First-principles data

1. DyNiSb (space group F-43m): GGA-PBEsol density of states within about 0.4 eV of the Fermi energy 2.021 states/eV per atom, spin polarization ratio near the Fermi energy -90.87 %, maximum atom-resolved spin moment 4.741 Bohr magnetons
2. V6MnCo (space group Cmmm), (010) plane strained biaxially by +0.75%: r²SCAN density of states within about 0.4 eV of the Fermi energy 0.869 states/eV per atom, strain energy 1.972 meV per atom, average in-plane normal stress (+ tensile, − compressive) 3.280 GPa
3. Ru6Cd5P (space group Immm): rev-vdW-DF2 density of states within about 0.4 eV of the Fermi energy 1.107 states/eV per atom, spin polarization ratio near the Fermi energy -2.13 %, maximum atom-resolved spin moment 0.506 Bohr magnetons
4. Ni2Au3CuSn6 (space group P-31m), (0001) in-plane biaxial strain of +1%, no out-of-plane cell relaxation: GGA-PBEsol (remark: doubtful: the average over energy may be far from the value at the Fermi level itself, and can even change the other way) density of states within about 0.4 eV of the Fermi energy 0.416 states/eV per atom
5. ScU3Cu8Si8 (space group I4mm): GGA-PBEsol density of states within about 0.4 eV of the Fermi energy 1.097 states/eV per atom, spin polarization ratio near the Fermi energy 64.57 %, maximum atom-resolved spin moment 1.833 Bohr magnetons
6. NbV2O6 (space group P4_2/mnm), fixed NbMo2O6 cell: GGA-PBEsol density of states within about 0.4 eV of the Fermi energy 0.531 states/eV per atom, spin polarization ratio near the Fermi energy 69.57 %, maximum atom-resolved spin moment 1.296 Bohr magnetons
7. HfTaW6S12Se4 (space group Imm2), at 0.5 GPa: rev-vdW-DF2 density of states within about 0.4 eV of the Fermi energy 0.191 states/eV per atom
8. CrPt (space group P4/mmm): SOGGA density of states within about 0.4 eV of the Fermi energy 0.917 states/eV per atom, maximum atom-resolved spin moment 1.808 Bohr magnetons, magnetocrystalline anisotropy energy (MAE, easy axis positive) 0.080 meV per atom, uniaxial magnetocrystalline anisotropy constant Ku (positive for easy axis) 0.971 MJ/m³, orbital part of the moment on the most strongly magnetic element 0.010 Bohr magnetons [experiment: CrPt (CuAuI type, P4/mmm): ordered moment 2.24 μB (for Cr, 300 K, atomically ordered)]
9. Nb2RuTi3 (space group P6_3/mmc): LDA density of states within about 0.4 eV of the Fermi energy 0.822 states/eV per atom
10. Fe13Ge3 (space group Pm-3m), uniaxial [111] strain of +3%: MS1 density of states within about 0.4 eV of the Fermi energy 0.717 states/eV per atom, spin polarization ratio near the Fermi energy -12.90 %, maximum atom-resolved spin moment 2.492 Bohr magnetons
11. Sn3Si5C8 (space group P3m1): rev-vdW-DF2 density of states within about 0.4 eV of the Fermi energy 0.188 states/eV per atom
12. WMo11 (space group Immm), sheared by +5.4% between the [001] and [010] axes: GGA-PBEsol density of states within about 0.4 eV of the Fermi energy 0.642 states/eV per atom, strain energy 15.80 meV per atom, shearing stress 6.004 GPa